formula & symmetry & method & electron band mass [m0] \\
\hline
Y$_{2}$S$_{2}$Se & Immm, orthorhombic & AM05 & 0.45 \\
Zn2OCl2 & P-3m1 & rVV10 & 0.28 \\
Mg$_{2}$AgInS$_{4}$ & I-42m, tetragonal & LDA & 0.18 \\
Sc4Se4TeS & C2/m & r²SCAN & 0.49 \\